Simulation summary

| Formula | Symmetry | Theory | Result |
|---|---|---|---|
| orthorhombic MnGa2PoO8 | Cmmm, #65 | r2SCAN meta-GGA | NN Mn–O separation 1.90 Å; NN Ga–O separation 1.92 Å; NN Po–O separation 2.02 Å |
| Ag2SnTe3 | Fdd2 | r²SCAN+rVV10 | NN Ag–Te separation 2.73 Å; NN Sn–Te separation 2.74 Å |
| hexagonal CaNi3Cu2 | P6/mmm, #191 | r2SCAN meta-GGA | NN Ni–Cu separation 2.43 Å; NN Ca–Cu separation 2.84 Å |
| RbInBr2 | Pmmn | r²SCAN+rVV10 | NN In–Br separation 3.28 Å; NN Rb–Br separation 3.35 Å |
| Cu2OI | I-42d | r2SCAN meta-GGA | NN Cu–O separation 1.90 Å; NN Cu–I separation 2.88 Å |
| tetragonal Mg4Ga5Sn | P4/mmm, #123 | r2SCAN meta-GGA | NN Mg–Ga separation 2.92 Å; distance between nearest tin atoms 3.12 Å |
| monoclinic Na3Pu2HfSe6 | C2/m, #12 | r²SCAN+rVV10 | NN Hf–Se separation 2.72 Å; NN Pu–Se separation 2.92 Å; NN Na–Se separation 2.93 Å |
| CsNaZrSe3 | Cmcm | r²SCAN+rVV10 | NN Zr–Se separation 2.45 Å; NN Na–Se separation 2.79 Å; NN Cs–Se separation 3.69 Å |